When HfZrS3Se (Pm, #6) (uniaxial strain ε = +2% along [001]) is calculated with HSE06+D3, the theoretical Eg^dir is 1.707 eV, the energy relative to the unstrained structure is 3.683 meV per atom and the tension-positive uniaxial stress is 2.490 GPa.

We ran HISS on YSO (Cmce, #64) (lattice parameters set to LaSO values) and found that its theoretical Eg^dir is 3.260 eV.

We ran DFT-HSE06 on Ga2B5N6P (R3m, #160) (remark: doubtful) and found that its theoretical Eg^dir is 1.408 eV.

When In2Ga2SSe3 (R3m, #160) is calculated with r2SCAN0+SOC, the theoretical Eg^dir is 2.151 eV.

When Cd3STe2 (Imm2, #44) (ε_biax = -1% in the (001) plane) is calculated with DD-RSH-CAM, the theoretical Eg^dir is 1.614 eV.

We ran DD-r2SCANH on Sc2AlGaN4 (C2/m) (-1.2% biaxial strain in the (001) plane) and found that its theoretical Eg^dir is 3.062 eV.

We ran HSE12s on Cd3BiI3 (Pm) and found that its theoretical Eg^dir is 0.768 eV and its harmonic mean of the directional hole effective masses is 0.162 m₀.

We ran BEEF-vdW on CsAuS2 (P4/mbm, #127) (lattice parameters set to RbAuS2 values) and found that its theoretical Eg^dir is 1.487 eV.

When TiSiC2 (P63mc) (-4.5% biaxial strain in the (10-10) plane, other dimensions held) is calculated with DFT-HSE06, the theoretical Eg^dir is 1.563 eV.

When PdPbCl6 (R-3m) is calculated with evGW0@PBEsol, the theoretical Eg^dir is 2.812 eV.

When Sr2SbSnAs (P21/m, #11) is calculated with HISS, the theoretical Eg^dir is 1.227 eV.

When Ag2SnSTe2 (Cmc21, #36) is calculated with HISS, the theoretical Eg^dir is 0.938 eV.

When Na2BeGeSe3S (P1, #1) ((001) in-plane biaxial strain of +1.5%, no out-of-plane cell relaxation) is calculated with DD-RSH-CAM, the theoretical Eg^dir is 3.749 eV.

When BaMg2O3 (Immm, #71) (ε_biax = +0.8% in the (100) plane) is calculated with DFT-r2SCAN, the theoretical Eg^dir is 3.966 eV.

We ran HSE12 on Y5GaN6 (P2/m, #10) (lattice parameters set to Sc5GaN6 values) and found that its theoretical Eg^dir is 1.157 eV.

We ran DFT-PBEsol on KLiIn2Se4 (I-4, #82) and found that its theoretical Eg^dir is 1.432 eV.

We ran r2SCAN+rVV10+SOC on HgCd4SeTe4 (R3m, #160) (ε_biax = +0.75% in the (0001) plane) (remark: doubtful: the gap is so narrow that the bands may be crossed or inverted) and found that its theoretical Eg^dir is 0.127 eV.

We ran r2SCANh on MgCd4Te5 (I-4m2) (-2% biaxial strain in the (001) plane) and found that its theoretical Eg^dir is 1.964 eV, its energy relative to the unstrained structure is 3.690 meV per atom and its average in-plane normal stress (+ tensile, − compressive) is -0.864 GPa.

When Be3ZnS2Se2 (R3m, #160) is calculated with DD-r2SCANH, the theoretical Eg^dir is 4.456 eV.

We ran TASK on Al6BP7 (R3m, #160) and found that its theoretical Eg^dir is 1.645 eV.

We ran DFT-PBEsol on Cu2ZnSiS4 (Pmn21, #31) and found that its theoretical Eg^dir is 1.356 eV. When it is measured, the smallest direct gap is 3.48 eV (wurtz-stannite, single crystal, E parallel to c, extrapolated to 0 K, piezoreflectance).

We ran HLE17 on Ca2Sc3GaTe8 (Pm, #6) (lattice parameters set to Ca2Al3GaTe8 values) and found that its theoretical Eg^dir is 1.366 eV.

When RbScO2 (I-42d, #122) (lattice parameters set to RbAlO2 values) is calculated with GW (G0W0 from HSE06), the theoretical Eg^dir is 6.616 eV.

When Al2BAs3 (Imm2, #44) (ε_biax = +0.5% in the (100) plane) is calculated with DFT-HSE06, the theoretical Eg^dir is 1.764 eV, the energy relative to the unstrained structure is 0.666 meV per atom and the average in-plane normal stress (+ tensile, − compressive) is 1.102 GPa.